Calculated properties

Calculations on cubic YMgAl4 (space group F-43m) with HSE06 yield a lowest optical phonon at the zone centre (negative if imaginary) of 147.8 cm⁻¹.

With WC, we obtain for triclinic CsRb2GaF6 (space group P-1) (remark: doubtful: it includes the strain energy of another functional's geometry) an energy of mixing from Rb3GaF6 and Cs3GaF6 in the P-1 structure of 16.11 meV/atom.

Calculations on rhombohedral Sc2AsO (space group R-3m) with LDA yield an energy of formation of -2.2 eV per atom.

With r2SCAN, we obtain for tetragonal In3Ga2AlAs6 (space group P-4m2) (remark: without LO-TO splitting) a top optical phonon of 363 cm⁻¹.

Calculations on trigonal TiNbP2 (space group P-3m1) with HSE06 yield a bulk modulus of 172 GPa.

Calculations on rhombohedral barium cyanamide (space group R-3m) (biaxial ε∥ = -0.5%, (0001) plane) with HSE06 yield a lattice constant a of 4.276 Å, a lattice constant c of 15.38 Å, a density of 3.628 g/cm³, a mean distance to the nearest neighbour of 1.624 Å, a shortest distance from C to its first shell of neighbours of 1.229 Å and a longest distance from C to its first shell of neighbours of 1.229 Å. Measurements on unstrained BaCN2 (orthorhombic, Pn21a or Pnma) find a density of 3.11 g/cm³ (single crystal, X-ray density, X-ray diffraction).

With HISS, we obtain for trigonal GeSn2 (space group P3m1) a calculated band gap of 0.0 eV.

With WC, we obtain for Ag2ZnI4 (space group P-42m) an energy of formation of -0.5 eV per atom.

With HSE12s, we obtain for orthorhombic SrCu2O3 (space group Pmmn) (-1% strain applied along the [001] axis) a calculated band gap of 0.0 eV.

With HSE06, we obtain for LuCoC2 (space group Amm2) a lowest optical phonon at the zone centre (negative if imaginary) of 163.7 cm⁻¹.

Calculations on EuY2O4I (space group P4/mmm) with r2SCAN yield an energy of formation of -3.3 eV per atom.

Calculations on rhombohedral NiPd (space group R-3m) (cell parameters taken from NiCu) with r2SCAN yield a density of states within about 0.2 eV of the Fermi level of 1.005 states/eV per atom, a mean Fermi velocity of 3.736 10⁵ m/s, a spin polarisation near the Fermi level of -64.78 % and a largest spin moment on one atom of 0.852 μB.

Calculations on tetragonal ordered LaCr2Si1.5Ge0.5C (space group I4mm) with LDA+SOC yield a net moment of 0.0 μB per atom.

With r2SCAN, we obtain for tetragonal Sr3Sc2Cu2O5Se2 (space group I4/mmm) (remark: without LO-TO splitting) a top optical phonon of 748 cm⁻¹.

Calculations on GaAl2P2As (space group I-4m2) with rSCAN yield a hole mass (harmonic mean over directions) of 0.281 m_e.

Calculations on tetragonal Zr2Ti2PbSn (space group I4mm) with HSE06 yield a calculated band gap of 0.0 eV.